Computed values

According to r²SCAN+rVV10, the reaction O-H* + SiMe2(nBu)(NMe2) → O-SiMe2(nBu)* + HNMe2 (SiMe2(nBu)(NMe2) = butyl(dimethylamino)dimethylsilane) on methylated amorphous SiO2 with 2.8 × 10¹⁴ Si-CH3/cm² and 1.4 × 10¹⁴ OH/cm² (SiOCH model) (surface cell area 1.45 nm²) (remark: one patch of a glass that a learned potential made; the slab may have a lower form) has a product-state length of the newly formed Si–O bond of 1.65 Å.